## amorphous InGaZnO4 with 6.9 OH per nm², band of the Ga-O stretch of OH bonded to Ga (one mode per cell) at the reacting site before the step O-SiH2(NHtBu)* + H2O → O-SiH2(OH)* + tBuNH2 (earlier: SiH2(NHtBu)2 binds at O-H and loses NHtBu as tBuNH2), 1.2 nm² cell
r²SCAN+rVV10 results
remark: one small patch, and a learned potential made the glass
d_avg of the bonds involved in the stretching mode: 1.822 angstrom
Cartesian force constant of the bonded pair projected onto the bond axis: 16.5 eV/Å²

## non-crystalline In–Ga–Zn oxide with [In]:[Ga]:[Zn] = 3:1:2, O atom (bonded to 3 In and 1 Zn; 3.37 Å from the defect) at an O vacancy holding one H (charge -1; as H on metal; the missing O was bonded to 1 In and 2 Zn; nearest metals Zn at 1.8 Å, In at 1.9 Å, Zn at 1.9 Å, In at 3.1 Å and Ga at 3.5 Å)
LAK on r²SCAN geometries results
remark: such values missed their lab check; a learned potential made the glass; it may ionize in a larger cell; metals trap two of the electrons, and in HSE06 such forms are almost never as stable as charge +1
¹⁷O quadrupole coupling constant (C_Q): 1.72 MHz

## tantalum nitride (No. 189), substitutional Pd impurity at the Ta site, energetically preferred site among the inequivalent ones
PBEsol on r²SCAN geometries results
remark: not checked against measurements; may not be converged with the cell's size
solution energy of Pd relative to bulk Pd and bulk Ta: 3.63 eV

## sodium chloride (No. 225), under uniaxial tension along [100], all other stress components relaxed
r2SCAN results
remark: past the first instability in r2SCAN
ρv² of the slowest elastic wave at 10.6% elongation: 6.9 GPa
ρv² of the slowest elastic wave at 11.2% elongation: 6.5 GPa
ρv² of the slowest elastic wave at 11.9% elongation: 5.8 GPa

## an O vacancy with added N near the interface of amorphous Al2O3 on amorphous InGaZnO4, 2.0 Å into the amorphous Al2O3 from interface 1
HISS results
remark: one site in one model; a lower state of another sort isn't counted; a lower structure may be missing; the defect moves or rebonds away from this site; includes a wider rearrangement of the stack; an unsure charge correction; not checked against measurements
nitrogen binding energy (positive when bound, relative to the free atom) for EF at the top of the valence band of amorphous InGaZnO4: 9.84 eV
dissociation energy for release of a free N atom, EF at midgap of a-InGaZnO4: 4.51 eV

## ordered Hf0.5Zr0.5O2 (No. 7), substitutional Zn impurity at the Hf site, net magnetization 1 μB (q = -1), 0 μB (q = -2)
HSE06 results
remark: one charge is never the lowest (negative U); such values missed their lab check
luminescence band width at 0 K for capture of an electron by the defect with charge -1: 0.56 eV

## SrMoO3(001)/BaTiO3(001)/SrRuO3(001) stack, listed top to bottom, with both electrodes SrO-terminated and tetragonal P4mm BaTiO3, short-circuited, 17 cation planes thick, ending in TiO2, cubic perovskite SrRuO3 and cubic perovskite SrMoO3 strained to fit the film, abrupt single-domain model, polarized away from the top interface, reached by spontaneous reversal from the opposite polarity
PBEsol on r²SCAN+rVV10 geometries results
remark: not checked against measurements; sensitive to the k-mesh; sensitive to spin; a band edge is near the Fermi level in r2SCAN+rVV10, so carriers may spill into the film
out-of-plane internal field E_int in the film (positive if parallel to the polarization): -0.7 MV/cm

## m-hafnia, defect pair of a substitutional Si impurity at the Hf site and N in an interstitial position, charge +2, spin 1/2, about C1 symmetry, nucleus: Hf with 7 O at 2.01 to 2.31 Å, 3.18 Å from the atom with the most spin
DD-PBE0 on HSE06 geometries results
net spin within the atom's Voronoi cell: 0.012 electrons

## reaction WO2Cl2(g) + 3/2 HCHO(g) → W(s) + 3/2 CO2(g) + 2 HCl(g) + 1/2 H2O(g)
rev-vdW-DF2 results
remark: this method missed its lab check, putting depositions too far uphill
electronic reaction energy ΔEr: 0.25 eV
ΔG at 200 °C with each gas at 1 bar: -0.56 eV
ΔG at 300 °C with each gas at 1 bar: -0.72 eV
ΔG at 400 °C with each gas at 1 bar: -0.87 eV

## non-crystalline In–Ga–Zn oxide with [In]:[Ga]:[Zn] = 2:3:1, O atom (bonded to 3 In and 1 Zn; 3.74 Å from the defect) at an O vacancy (charge 0; the missing O was bonded to 3 In and 1 Ga; nearest metals In at 1.7 Å, In at 2.3 Å, Ga at 2.5 Å, Ga at 2.8 Å and In at 2.8 Å)
r2SCAN results
remark: such values missed their lab check; a learned potential made the glass
¹⁷O quadrupole coupling constant (C_Q): 1.46 MHz
EFG tensor asymmetry: 0.07

## reaction of the OH⁻ anion with AlCl2(H2O)–PH2 (model compound for AlP) that cleaves the Al–P linkage in water, microsolvated by 3 additional H2O, c(etchant) = 1 mol/L, bond hydrolysis
LC-ωPBE-D3(BJ)/SMD//B3LYP-D4 results
remark: this method missed its lab check; the change with temperature is unreliable; a lower path may exist; the metal has fewer neighbors than in many solids, so may react far more easily than its film; the metal may hold too few waters; ωB97M-V's barriers on metals are below measured ones
log10 of the pseudo-first-order Eyring rate constant per bond in s⁻¹ at 80 °C and 1 mol/L etchant: 4.6

## polar Pca2₁ Hf0.5Zr0.5O2 containing Er on 6.25% of cation sites together with compensating O-site vacancies on 1.56% of O sites, (111) epitaxial film, biaxial strain of +2%, alloy modelled by one Hf15Zr15Er2O63 SQS, spatially uniform switching by oxygen transit through the metal planes, via Pbcm
r2SCAN results
remark: the same calculation in r2SCAN+rVV10 missed its lab check; real films switch at far lower fields
theoretical intrinsic coercivity from the steepest slope of the polarization-reversal path, forward: 19.1 MV/cm
intrinsic coercive field from the maximum slope of the switching path, backward: 17.7 MV/cm

## α-aluminum oxide, defect pair of a substitutional C impurity at the O site and a substitutional C impurity at the O site, charge 0, spin 1, about C1 symmetry, nucleus: C with 1 C at 1.43 Å and 3 Al at 1.97 to 2.05 Å, part of the defect, 1.43 Å from the atom with the most spin
PBEsol on HSE06 geometries results
A_iso(¹³C): 0.71 MHz
b(¹³C) (where A∥ = a + 2b): -13.7 MHz
net spin within the atom's Voronoi cell: 0.575 electrons

## the reaction WCl5* → WCl4* + Cl* on Si-terminated tetragonal WSi2(112) precovered with 18.5 W per nm², 1.24 nm² cell
harmonic transition-state theory on rev-vdW-DF2 results
remark: this method missed its lab check on clean surfaces' barriers; the layer is metastable; the saddle is mainly another motion than the bond's breaking; may be too fast, as any rise to the separated fragments isn't counted; further bonds break past the saddle
common logarithm of the reaction probability per molecule striking the surface from the gas at 300 °C: 0.0

## a-InGaO (In:Ga = 3:1), O atom (of a hydroxyl; neighbours Ga at 1.95 Å (which has 3 O), In at 2.16 Å (5 O); H at 1.015 Å; 1.02 Å from the defect) at interstitial H (charge -1; as a hydroxyl; nearest metals Ga at 2.3 Å, In at 2.4 Å, Ga at 2.6 Å, In at 2.6 Å and In at 3.4 Å)
r²SCAN ΔSCF results
remark: a learned potential made the glass; it may ionize in a larger cell; metals trap two of the electrons, and in HSE06 such forms are almost never as stable as charge +1; without the cell's charged background, about 0.2 eV higher per unit of positive charge
O 1s core-level shift (CLS) from the mean O binding energy in the pristine film: 0.39 eV

## wurtzite aluminum nitride, defect pair of a substitutional Y impurity at the Al site and the N self-interstitial, charge -3, atom: Y with 5 N at 2.13 to 2.40 Å, part of the defect
r²SCAN ΔSCF results
remark: such values missed their lab check, which had only other elements
Y 3d core-level binding energy shift relative to substitutional Y on the Al site in charge state 0: -1.86 eV
initial-state component of the Y 3d XPS chemical shift, referenced to yttrium substituting for aluminum in the 0 charge state: -1.70 eV
core-hole screening contribution to the Y 3d binding-energy shift with respect to substitutional Y_Al with charge 0: -0.16 eV